PBEsol predicts that MnTe (P-3m1) (under -3% of biaxial strain in the (0001) plane) has a density of electronic states g(E) within roughly 0.4 eV on either side of the Fermi level of 0.207 states/eV per atom and a maximum atom-resolved spin moment of 4.018 μB. Experimentally, unstrained MnTe (NiAs type, P63/mmc) has an ordered moment of 5 μB (for Mn).

LDA gives a cadmium substitutional on indium in ordered In<sub>0.5</sub>Ga<sub>0.5</sub>P<sub>0.5</sub>Sb<sub>0.5</sub> (P3m1, no. 156) (substituted fraction x = 1/9) a density of electronic states g(E) within roughly 0.4 eV on either side of the Fermi level of 0.180 states/eV per atom.

PBE predicts that a neutral Cu vacancy (site 3 of 3) in CdCu3O4 (P3m1) (32-atom cell) has a density of electronic states g(E) within roughly 0.4 eV on either side of the Fermi level of 0.840 states/eV per atom, an electron spin polarization in an energy window around E<sub>F</sub> of -27.95 %, a total magnetization of the cell of 8.819 μB and a maximum atom-resolved spin moment of 0.511 μB.

PBEsol gives a calcium substitutional on barium in BaNi<sub>2</sub>P<sub>4</sub> (I4/mmm, no. 139) (substituted fraction x = 1/4) a density of electronic states g(E) within roughly 0.4 eV on either side of the Fermi level of 0.355 states/eV per atom.

PBEsol gives an indium substitutional on antimony in Na<sub>6</sub>HgSb (P-6m2, no. 187) (substituted fraction x = 1/6) a density of electronic states g(E) within roughly 0.4 eV on either side of the Fermi level of 0.374 states/eV per atom.

PBEsol gives a neutral missing phosphorus atom (site 1 of 2) in Fe<sub>2</sub>P (diiron phosphide) (P-62m, no. 189) (supercell of 27 atoms) (remark: doubtful) a density of electronic states g(E) within roughly 0.4 eV on either side of the Fermi level of 0.914 states/eV per atom and an electron spin polarization in an energy window around E<sub>F</sub> of -30.37 %.

PBEsol predicts that L12 AlCo<sub>3</sub> has a density of electronic states g(E) within roughly 0.4 eV on either side of the Fermi level of 1.452 states/eV per atom, an electron spin polarization in an energy window around E<sub>F</sub> of -66.97 %, a maximum atom-resolved spin moment of 1.285 μB, an orientationally averaged unscreened plasma frequency of 4.368 eV, a ρ × λ (directional average) of 7.748 10⁻¹⁶ Ω m² and an enthalpy of mixing ΔH<sub>mix</sub> with respect to pure Fm-3m aluminum and Fm-3m cobalt of -194.9 meV per atom.

PBEsol gives Ta6CN2 (P312) a density of electronic states g(E) within roughly 0.4 eV on either side of the Fermi level of 0.312 states/eV per atom.

LDA gives a 2D sheet of TiSSe (remark: doubtful: the average over energy may be far from the value at the Fermi level itself, and can even change the other way) a density of electronic states g(E) within roughly 0.4 eV on either side of the Fermi level of 0.251 states/eV per atom.

PBE predicts that a boron substitutional on carbon (next to 6 Ti) in WTi<sub>3</sub>C<sub>4</sub> (R-3m, no. 166) (6.25% B doping) has a density of electronic states g(E) within roughly 0.4 eV on either side of the Fermi level of 0.285 states/eV per atom.

PBEsol gives a niobium substitutional on molybdenum in ordered W<sub>0.5</sub>Mo<sub>0.5</sub> (Cmmm, no. 65) (12.5% Nb doping) a density of electronic states g(E) within roughly 0.4 eV on either side of the Fermi level of 0.510 states/eV per atom.

PBEsol predicts that TiMoN<sub>2</sub> (P3m1, no. 156) has a density of electronic states g(E) within roughly 0.4 eV on either side of the Fermi level of 0.487 states/eV per atom.

PBEsol gives a zirconium substitutional on titanium in TiNbO<sub>4</sub> (I-4m2, no. 119) (substituted fraction x = 1/5) (remark: doubtful) a density of electronic states g(E) within roughly 0.4 eV on either side of the Fermi level of 0.478 states/eV per atom and an electron spin polarization in an energy window around E<sub>F</sub> of 43.57 %.

r2SCAN predicts that CaMgGe<sub>2</sub>Si<sub>2</sub> (R3m, no. 160) has a density of electronic states g(E) within roughly 0.4 eV on either side of the Fermi level of 0.169 states/eV per atom.

PBEsol gives B2 RuAl (Pm-3m) a density of electronic states g(E) within roughly 0.4 eV on either side of the Fermi level of 0.713 states/eV per atom.

rSCAN predicts that a neutral native boron interstitial in LaB<sub>6</sub> (lanthanum hexaboride) (Pm-3m, no. 221) (supercell of 28 atoms) has a density of electronic states g(E) within roughly 0.4 eV on either side of the Fermi level of 0.130 states/eV per atom.

PBE predicts that a neutral missing arsenic atom (site 1 of 2) in Sn<sub>4</sub>As<sub>3</sub> (R-3m, no. 166) (supercell of 28 atoms) has a density of electronic states g(E) within roughly 0.4 eV on either side of the Fermi level of 0.354 states/eV per atom.

PBEsol predicts that a tin substitutional on gallium in InGaNSb (P3m1, no. 156) (11.1% Sn doping) has a density of electronic states g(E) within roughly 0.4 eV on either side of the Fermi level of 0.241 states/eV per atom.

PBEsol predicts that AgAl (R-3m, no. 166) has a density of electronic states g(E) within roughly 0.4 eV on either side of the Fermi level of 0.338 states/eV per atom.

PBE predicts that CaCd<sub>3</sub>Ge (P4/nmm, no. 129) has a density of electronic states g(E) within roughly 0.4 eV on either side of the Fermi level of 0.408 states/eV per atom.

r2SCAN predicts that Bi substituting for Ge in Pd2SiGe (Pmc21) (12.5% Bi) has a density of electronic states g(E) within roughly 0.4 eV on either side of the Fermi level of 0.286 states/eV per atom.

MS2 gives ordered Ta<sub>0.5</sub>Nb<sub>0.5</sub>Co<sub>2</sub> (F-43m, no. 216) a density of electronic states g(E) within roughly 0.4 eV on either side of the Fermi level of 0.929 states/eV per atom, an electron spin polarization in an energy window around E<sub>F</sub> of 21.60 % and a maximum atom-resolved spin moment of 1.255 μB.

r2SCAN predicts that In<sub>3</sub>P<sub>2</sub>As (P-3m1, no. 164) has a density of electronic states g(E) within roughly 0.4 eV on either side of the Fermi level of 0.423 states/eV per atom.

PBE gives a gallium substitutional on tin in ordered Sn<sub>0.1</sub>Ge<sub>0.9</sub> (R3m, no. 160) (substituted fraction x = 1/4) a density of electronic states g(E) within roughly 0.4 eV on either side of the Fermi level of 0.084 states/eV per atom.